DFT results

Q: What does r2SCAN with half a core hole give for a random O atom in gallium zinc oxide (amorphous, 5 Ga per 1 Zn) (pristine) (remark: such values missed their lab check; a learned potential made the glass)?
A: The O K-edge XAS centroid (528–548 eV, 1 eV broadening, calibrated to the measured ZnO peak, averaged over the 26 O sites bonded to 3 Ga) is 539.39 eV and the E_centroid (O K-edge XAS, 528–548 eV, 1 eV broadening, calibrated to expt. ZnO peak, avg. of the 6 sites bonded to 3 Ga + 1 Zn) is 539.43 eV.